Calculated properties

1. β-Si₃N₄(0001) (6.0 OH/nm², 6.0 NH/nm²), C atom (in C12H33HfN4; bonded to 3 H and N; C-N 1.48 Å) of reacted Hf(NEtMe)4 (turned into C12H33HfN4 (with H from the slab, on O)), areal coverage of 0.67 per square nanometer: r2SCAN+rVV10 (remark: the surface is metastable, as it has a lower form; other products may be lower) d(C–H) 1.09 Å, height along the surface normal, measured from the adsorbate-free slab's topmost heavy atom 1.9 Å